Calculated properties

[r2SCAN+rVV10] Co (0001), bare, reaction Co(CO)3(NO) → Co(CO)2(NO)* + CO*, 0.84 nm² cell: dTS(Co–C) of the bond cleaved in the reaction = 2.51 angstrom, lower bound on the magnitude of the imaginary vibrational frequency at the transition state = 75 1/cm